Compound & System & Method & Internuclear distance of the iodine-antimony bond [Å] \\
\hline
gaseous antimony triiodide (SbI3) & I atom (bonded to Sb; one of 3 alike), free molecule & r2SCAN+rVV10 & 2.73 \\